Computed values

compound  symmetry  functional  remark  result
Hg<sub>3</sub>O<sub>6</sub>W  P-1  r²SCAN+rVV10  -  formation energy -1.17 eV per atom
Cl<sub>14</sub>Cs<sub>2</sub>La<sub>3</sub>Y  Cmcm  r²SCAN+rVV10  -  ρ<sub>calc</sub> 3.61 g cm⁻³; E<sub>compound</sub> − E<sub>competing</sub> phases 48 meV per atom; cohesion energy 4.56 eV per atom
Cl<sub>6</sub>TeTl<sub>2</sub>  P2<sub>1</sub>/c  PBE  -  ρ<sub>calc</sub> 4.07 g cm⁻³; E<sub>compound</sub> − E<sub>competing</sub> phases -40 meV per atom; cohesion energy 2.54 eV per atom
AgTaTe<sub>3</sub>  Cmcm  r²SCAN  -  magnetic moment per atom 0.00 Bohr magnetons per atom
BaCl<sub>2</sub>S<sub>6</sub>V<sub>3</sub>  P321  r²SCAN+rVV10  -  ρ<sub>calc</sub> 3.67 g cm⁻³; E<sub>compound</sub> − E<sub>competing</sub> phases 100 meV per atom; cohesion energy 4.63 eV per atom
Fe<sub>2</sub>KS<sub>3</sub>  Cmcm  PBE  -  maximum local magnetic moment 2.27 μB; saturation magnetization 0.00 T; energy by which FM order is favored over the best competing order -207 meV per magnetic atom
HgLiO  I4/mmm  r²SCAN  -  calculated E<sub>g</sub> 1.74 eV
B<sub>2</sub>CoGeO<sub>6</sub>  R-3  r²SCAN+U  the magnetic order is undecided  magnetic moment per atom 0.30 Bohr magnetons per atom